Q: What does r2SCAN meta-GGA give for Sc2InAl5 (P4/mmm)?
A: The formation enthalpy is -0.43 eV atom⁻¹.

Task: estimate the r2SCAN meta-GGA result for La4O4(Se2)(SeO3) (P-1, triclinic).
Answer: formation enthalpy -2.76 eV atom⁻¹

Q: What does r2SCAN meta-GGA give for KPt2Zn2 (I4/mmm, tetragonal)?
A: The formation enthalpy is -0.35 eV atom⁻¹.

Q: What does r2SCAN meta-GGA give for CaFeN4 (P-1, triclinic)?
A: The formation enthalpy is -0.20 eV atom⁻¹.

Q: What does HSE06 hybrid DFT give for ScSbO3 (R-3)?
A: The formation enthalpy is -2.49 eV atom⁻¹.

Task: estimate the r2SCAN meta-GGA result for VFeCoBe (F-43m).
Answer: formation enthalpy -0.18 eV atom⁻¹

Task: estimate the r²SCAN+rVV10 result for K2Cd2W2Te4Br3Cl3 (P-1).
Answer: formation enthalpy -1.01 eV atom⁻¹

Q: What does r²SCANh give for MgW2O7 (P2_1/m, monoclinic)?
A: The formation enthalpy is -2.39 eV atom⁻¹.

Task: estimate the rev-vdW-DF2 result for GeSeS (Pmmn, orthorhombic).
Answer: formation enthalpy -0.24 eV atom⁻¹

Task: estimate the r2SCAN meta-GGA result for HfZrON2 (Ibca, orthorhombic).
Answer: formation enthalpy -2.43 eV atom⁻¹

Task: estimate the HSE06 hybrid DFT result for ZnAlAsS (R3m, rhombohedral).
Answer: formation enthalpy -0.79 eV atom⁻¹

Task: estimate the r2SCAN meta-GGA result for Cu4MgNb2Te8 (I-42m, tetragonal).
Answer: formation enthalpy -0.41 eV atom⁻¹

Task: estimate the r²SCAN+rVV10 result for AgHg2AlTe4 (I-42m).
Answer: formation enthalpy -0.28 eV atom⁻¹

Q: What does r²SCAN+rVV10 give for NaN3 (C2/m, monoclinic)?
A: The formation enthalpy is -0.17 eV atom⁻¹.
Experiment gives NaN3 (R-3m) a formation enthalpy of 22 kJ/mol (298 K).

Task: estimate the r²SCAN+rVV10 result for Ge2Te3 (C2).
Answer: formation enthalpy -0.03 eV atom⁻¹

Task: estimate the r2SCAN meta-GGA result for NaBiTeO6 (P312, trigonal).
Answer: formation enthalpy -1.19 eV atom⁻¹

Task: estimate the r2SCAN meta-GGA result for HfSnO3 (R3m, rhombohedral).
Answer: formation enthalpy -2.70 eV atom⁻¹

Task: estimate the r2SCAN meta-GGA result for Sc3Pd2Au4 (I4/mmm, tetragonal).
Answer: formation enthalpy -0.88 eV atom⁻¹

Task: estimate the r2SCAN meta-GGA result for TaWC2 (P6_3/mmc, hexagonal).
Answer: formation enthalpy -0.20 eV atom⁻¹

Task: estimate the r²SCAN+rVV10 result for ordered InSe0.5S0.5 (Cc, monoclinic).
Answer: formation enthalpy -0.66 eV atom⁻¹

Task: estimate the HSE06 hybrid DFT result for LiNbO3-type MgGeO3.
Answer: formation enthalpy -2.13 eV atom⁻¹
In experiments on MgGeO3 (phase not stated), the formation enthalpy is -1208.3 kJ/mol, or -2.5046 eV/atom (298 K).

Q: What does r²SCAN+rVV10 give for Cu2Ag2Sn (P2_1/m, monoclinic)?
A: The formation enthalpy is 0.08 eV atom⁻¹.

Task: estimate the r2SCAN meta-GGA result for NaBO2 (R-3m).
Answer: formation enthalpy -2.27 eV atom⁻¹
As measured, NaBO2 (R-3c) has a formation enthalpy of -977 kJ/mol (298 K).

Q: What does r2SCAN meta-GGA give for ScZr2 (P63/mmc)?
A: The formation enthalpy is 0.05 eV atom⁻¹.

Task: estimate the r²SCAN+rVV10 result for trirutile-type MgTa2O6.
Answer: formation enthalpy -3.19 eV atom⁻¹

Q: What does r2SCAN meta-GGA give for ordered Ba0.5Ca0.5ZnO2 (Cm, monoclinic)?
A: The formation enthalpy is -2.27 eV atom⁻¹.

Task: estimate the r2SCAN meta-GGA result for Rb2BrCl5 (P21/m).
Answer: formation enthalpy -1.23 eV atom⁻¹

Task: estimate the r2SCAN meta-GGA result for Zr3Zn (P4/nmm, tetragonal).
Answer: formation enthalpy -0.13 eV atom⁻¹

Task: estimate the r²SCAN+rVV10 result for MgSn2F6 (Pmn21).
Answer: formation enthalpy -2.89 eV atom⁻¹

Task: estimate the r2SCAN meta-GGA result for AuSn3 (Im-3, cubic).
Answer: formation enthalpy -0.02 eV atom⁻¹

Task: estimate the r²SCAN+U result for Cu2ZnTi2Ta2O12 (P1, triclinic).
Answer: formation enthalpy -2.51 eV atom⁻¹

Q: What does r2SCAN meta-GGA give for CaBeB2O5 (C2, monoclinic)?
A: The formation enthalpy is -2.86 eV atom⁻¹.